HSEsol gives Cu8Mg4Ge4NTe15 (space group Cm) a calculated band gap of 0.00 eV.
HSE06 with spin-orbit coupling predicts that zinc-blende GaSb (space group F-43m) has a calculated band gap of 0.63 eV. As measured, GaSb (F-43m) has a band gap of 0.75 eV (zincblende, 300 K, direct).
HSE06+D3 gives trigonal Sn2Bi2S5 (space group P-3m1) a calculated band gap of 0.60 eV.
HSE gives NiSb2O4 (space group P42/mbc) a calculated band gap of 2.96 eV.
HSE predicts that rhombohedral VCaO2 (space group R-3m) has a calculated band gap of 3.34 eV.
HSE predicts that triclinic CrHg7Ag8Sb8Se16 (space group P1) has a calculated band gap of 0.36 eV.
r²SCAN gives tetragonal IrNi2Hf (space group P4/mmm) a calculated band gap of 0.00 eV.
HSE predicts that hexagonal AcI3 (space group P63/mmc) has a calculated band gap of 2.95 eV.
DD-r²SCANH with spin-orbit coupling gives MoS2 (space group P63/mmc) a calculated band gap of 1.16 eV.
HSE predicts that monoclinic V3LaO9 (space group P21/m) has a calculated band gap of 4.34 eV.
HSE gives tetragonal Al2MgSiN4 (space group I-42m) a calculated band gap of 4.48 eV.
HSE gives tetragonal CoSr3ON2 (space group P4/mmm) a calculated band gap of 2.17 eV.
DD-r²SCANH with spin-orbit coupling predicts that orthorhombic Ba2Ge2Se5 (space group Pnma) has a calculated band gap of 2.35 eV.
HSE predicts that monoclinic Sr7Ag8MgAs8O32 (space group Cm) has a calculated band gap of 3.16 eV.
evGW0 predicts that tetragonal Zn2GeSiP4 (space group I-4) has a calculated band gap of 2.14 eV.
r²SCAN gives Ir32PtIn15B32 (space group C2/m) a calculated band gap of 0.00 eV.
HSE predicts that Sc5C2Br9 (space group P-1) has a calculated band gap of 1.95 eV.
HSE predicts that tetragonal HgMg2Te3 (space group I-4m2) has a calculated band gap of 1.81 eV.
HSE predicts that monoclinic BiRbSiS4 (space group P21/c) has a calculated band gap of 2.80 eV.
DD-RSH-CAM with spin-orbit coupling predicts that MgCd2Se3 (space group Imm2) has a calculated band gap of 2.69 eV.
r²SCAN+rVV10 gives HfW2O8 (space group P213) a calculated band gap of 4.40 eV.
DD-RSH-CAM with spin-orbit coupling gives hexagonal ZnTe (space group P6422) a calculated band gap of 1.48 eV. Experimentally, ZnTe (cubic, F-43m) has a band gap of 2.26 eV (300 K).
HSE gives MnZrO3 (space group R-3) a calculated band gap of 4.68 eV.
DD-r²SCANH with spin-orbit coupling predicts that orthorhombic VSr2O4Cl (space group Pbcm) has a calculated band gap of 6.95 eV.